formula; case; theory; Hirshfeld charge on the Rh in the first reactant [e]; O-H distance (reacting bond in the second reactant) [Å]; O-H Mayer bond order (reacting bond in the second reactant); Hirshfeld charge on the O in the second reactant [e]
gas-phase OA reaction Rh(hfac)(CO) + CH3OH ⟶ RhH(CH3O)(hfac)(CO); hfac: hexafluoroacetylacetonate; ωB97X-D3(BJ); 0.31; 0.96; 0.98; -0.26